Computed values

Re substituting for Si in Nb5Si3 (P63/mcm) (1 in 12) was studied in HSE06, where its density of states within about 0.4 eV of the Fermi level equals 0.438 states/eV per atom.
Sc substituting for Ta in TaVMo6 (P4/mmm) (1 in 4) was studied in r2SCAN, where its density of states within about 0.4 eV of the Fermi level equals 0.561 states/eV per atom.
Within rev-vdW-DF2, a cadmium atom occupying a palladium lattice site (11-fold site) in ZrPd6Si4 (P-6m2, #187) (1 out of 36) is found to have a density of states within about 0.4 eV of the Fermi level of 0.394 states/eV per atom.
Within r2SCAN+SOC, neutral silver on the gold site (next to 3 Ag, 7 Au and 2 Pt) in PtAu4Ag (Cmc2_1, #36) (cell size N_atoms = 36) is found to have a density of states within about 0.4 eV of the Fermi level of 0.355 states/eV per atom.
Within PBEsol, a neutral vacancy on the phosphorus sublattice (5-fold site) in Ca2Ni4ZnP3 (P-4m2, #115) (cell size N_atoms = 30) is found to have a density of states within about 0.4 eV of the Fermi level of 0.507 states/eV per atom.
MoWIr2Rh6Ni6 (I-42m, #121) was studied in MS-PBEl, where its density of states within about 0.4 eV of the Fermi level equals 1.180 states/eV per atom, its spin polarisation near the Fermi level equals -8.11 % and its largest spin moment on one atom equals 0.617 μB.
A silver atom occupying an iridium lattice site (site 2 of 3) in WIr2Rh (Amm2, #38) (1 out of 16) was studied in r2SCAN+SOC, where its density of states within about 0.4 eV of the Fermi level equals 0.602 states/eV per atom.
Within optB88-vdW, La2Rh3Al (R-3m) is found to have a density of states within about 0.4 eV of the Fermi level of 0.432 states/eV per atom.
Neutral nitrogen in an interstitial position in Ba3Pd4Au4 (I-42m, #121) (cell size N_atoms = 33) was studied in v2-sregTM (remark: doubtful: the average over energy may be far from the value at the Fermi level itself, and can even change the other way), where its density of states within about 0.4 eV of the Fermi level equals 0.259 states/eV per atom.
Within GAM, Sn5Si2Ge7 (R3m, #160) is found to have a density of states within about 0.4 eV of the Fermi level of 0.073 states/eV per atom.
Within MS-PBEl, Hg substituting for In in CoNi2InSb (P-6m2) (1 in 6) (remark: doubtful: the cells may be in different spin or electronic states, so their differences needn't come from the stated change) is found to have a density of states within about 0.4 eV of the Fermi level of 0.806 states/eV per atom.
Within r2SCAN, Mn4CoNiAl2 (P-4m2, #115) is found to have a density of states within about 0.4 eV of the Fermi level of 0.839 states/eV per atom, a spin polarisation near the Fermi level of -55.05 % and a largest spin moment on one atom of 3.518 μB.
Within r2SCAN+D3(BJ), a neutral vacancy on the iridium sublattice in MgIr2O6 (P4_2/mnm, #136) (cell size N_atoms = 36) is found to have a density of states within about 0.4 eV of the Fermi level of 0.464 states/eV per atom.
Within WC, a rhenium atom occupying an indium lattice site in InBi (indium monobismuthide) (P4/nmm, #129) (x_Re = 25%) is found to have a density of states within about 0.4 eV of the Fermi level of 0.623 states/eV per atom.
Within MVS, a nickel atom occupying a gold lattice site in Au2Zn3 (P-3m1, #164) (1 out of 18) is found to have a density of states within about 0.4 eV of the Fermi level of 0.341 states/eV per atom.
Zr15C10N2O3 (P-1, #2) (widely separated impurity pair) was studied in MS-PBEl, where its density of states within about 0.4 eV of the Fermi level equals 0.289 states/eV per atom.
Within TM, BaGa4Al3 (P4/mmm, #123) is found to have a density of states within about 0.4 eV of the Fermi level of 0.288 states/eV per atom.
A lead atom occupying a silver lattice site in AgCuSn (F-43m, #216) (1 out of 8) was studied in r2SCAN, where its density of states within about 0.4 eV of the Fermi level equals 0.349 states/eV per atom.
A tin atom occupying an aluminum lattice site in NiCuZnAl (P4mm, #99) (1 out of 8) was studied in PBEsol, where its density of states within about 0.4 eV of the Fermi level equals 0.348 states/eV per atom.
PtAuGa2 (P-3m1, #164) was studied in HISS, where its density of states within about 0.4 eV of the Fermi level equals 0.289 states/eV per atom.
Neutral vanadium on the silicon site in Zr2VSi2 (P4/mbm, #127) (cell size N_atoms = 30) was studied in PBEsol, where its density of states within about 0.4 eV of the Fermi level equals 0.778 states/eV per atom.
Al substituting for Zn (next to 4 Pt and 4 Zn) in ZrPtZn2 (F-43m) (1 in 16) was studied in r2SCAN, where its density of states within about 0.4 eV of the Fermi level equals 0.296 states/eV per atom.
A neutral Si vacancy in Ti3Cr2Si3 (P63/mcm) (32-atom cell) was studied in LDA (remark: doubtful: the average over energy may be far from the value at the Fermi level itself, and can even change the other way), where its density of states within about 0.4 eV of the Fermi level equals 0.781 states/eV per atom.
Within PBEsol, a gold atom occupying a nickel lattice site (site 4 of 4) in Mn3Co3Ni4 (P4mm, #99) (x_Au = 25%) is found to have a density of states within about 0.4 eV of the Fermi level of 1.074 states/eV per atom, a spin polarisation near the Fermi level of -40.40 %, a net spin moment of the cell of 17.71 μB and a largest spin moment on one atom of 3.391 μB.
Within r2SCAN, a neutral vacancy on the tantalum sublattice in HfZrTa4 (F-43m, #216) (cell size N_atoms = 24) is found to have a density of states within about 0.4 eV of the Fermi level of 1.324 states/eV per atom.
CoAuCuSn3 (P-3m1) was studied in OFR2, where its density of states within about 0.4 eV of the Fermi level equals 0.512 states/eV per atom.
Within HSE12, a manganese atom occupying a titanium lattice site (site 1 of 3) in Ti4Ni3 (R-3, #148) (1 out of 16) is found to have a density of states within about 0.4 eV of the Fermi level of 0.540 states/eV per atom.
Within HSE06, a lead atom occupying an indium lattice site (site 2 of 2) in Sc12ZnIn3 (P4/mmm, #123) (1 out of 6) is found to have a density of states within about 0.4 eV of the Fermi level of 1.173 states/eV per atom.
Within PBEsol, a strontium atom occupying a lanthanum lattice site in La3CSb (Pm-3m, #221) (1 out of 24) is found to have a density of states within about 0.4 eV of the Fermi level of 0.698 states/eV per atom.
Within r2SCAN+SOC, a neutral vacancy on the tantalum sublattice in Ti4TaGe3 (I4/mcm, #140) (cell size N_atoms = 32) is found to have a density of states within about 0.4 eV of the Fermi level of 0.783 states/eV per atom.
A tin atom occupying a silicon lattice site (5-fold site) in BaPdSi3 (I4mm, #107) (1 out of 15) was studied in HSE06, where its density of states within about 0.4 eV of the Fermi level equals 0.286 states/eV per atom.
Within r2SCAN, an aluminum atom occupying an indium lattice site in BaCu2InS4 (I-42m, #121) (1 out of 4) is found to have a density of states within about 0.4 eV of the Fermi level of 0.366 states/eV per atom.